DFT results

The removal of one surface atom as CS2(g) on initially bare 4H-SiC(11-20), after adsorbing 7.5 S per nm² (1.07 nm² cell) was studied in RPBE//r2SCAN+rVV10 (remark: not checked against measurements; an upper bound), where its lowest-energy removal cost among the sites examined, any ligands taken off the surface equals 2.73 eV.
Within r2SCAN+rVV10, the removal of one surface atom as SiCl(g) on Si(111) surface with every top-layer Si capped by one OH, after 2.6 OH per nm² are exchanged for Cl (1.15 nm² cell) (remark: not checked against measurements; an upper bound) is found to have a lowest-energy removal cost among the sites examined, any ligands taken off the surface of 6.27 eV.